First-principles data

## Zr6PdAs2 (P-62m)
r²SCAN results
DOS at the Fermi level: 0.73 per eV per atom

## CaNi2O6Ru (R3)
r2SCAN+U results
magnetic moment per atom: 0.0 μB/atom

## Hf2Li6O7 (C2/c)
r²SCAN results
energy above the convex hull: 0.0 meV atom⁻¹
E_coh: 5.62 eV atom⁻¹
density: 5.52 g/cm3
formation enthalpy with spin-orbit coupling: -2.818 eV atom⁻¹

## HoFeSi (P4/nmm)
r²SCAN results
Ho local moment (4f moments not included): 0.09 μB
Fe local moment (4f moments not included): 2.76 μB
Si local moment (4f moments not included): -0.04 μB